Calculated properties

Crystal  Space group  expt.  Functional  Result
NaLiMgSnSe₄  P2₁, #4  -  r²SCAN+rVV10  density 3.69 g/cm³; energy above competing phases 33 meV/atom; cohesive energy 3.41 eV/atom
zinc-blende AlSb  -  density = 4.22 g/cm³ (zincblende), cohesive energy = 3.6 eV per atom  r²SCAN+rVV10  density 4.23 g/cm³; energy above competing phases -238 meV/atom; cohesive energy 3.51 eV/atom
BiFeO3  Pcca  BiFeO3 (R3c): density = 8.37 g/cm³  r²SCAN+U  density 7.25 g/cm³; energy above competing phases 14 meV/atom
K₃TlNbO₃F₃  Amm2, #38  -  r²SCAN+rVV10  density 4.59 g/cm³; cohesive energy 4.79 eV/atom
NdZnSbO  P4/nmm, #129  -  HSE06  density 6.91 g/cm³; energy above competing phases -54 meV/atom
magnesium tin telluride Mg₂SnTe₄  I-4, #82  -  r²SCAN+rVV10  density 4.64 g/cm³; energy above competing phases 53 meV/atom; cohesive energy 3.07 eV/atom
lithium hafnium germanide Li₂HfGe₂  I4/mmm, #139  -  PBEsol  density 7.06 g/cm³; energy above competing phases 124 meV/atom; states at Fermi level 0.49 per eV per atom
intermetallic LaNi₄Ir  Cmmm, #65  -  r2SCAN  density 10.65 g/cm³; energy above competing phases 3 meV/atom; cohesive energy 5.26 eV/atom; states at Fermi level 0.80 per eV per atom